DFT results

According to r2SCAN meta-GGA, a Ga atom (bonded to 4 O; 2.42 Å from the defect) at interstitial H (charge +1; as a hydroxyl; nearest metals Zn at 2.3 Å, Ga at 2.4 Å, Zn at 2.8 Å, In at 3.0 Å and Ga at 3.1 Å) in InGaZnO₄ with an amorphous structure (remark: such values missed their lab check; a learned potential made the glass; the structure isn't a minimum in HSE06; includes a lasting rearrangement of the glass) has a nuclear quadrupole coupling constant C_Q of ⁷¹Ga of -2.1 MHz and an asymmetry parameter of the nuclear quadrupole interaction of 0.41.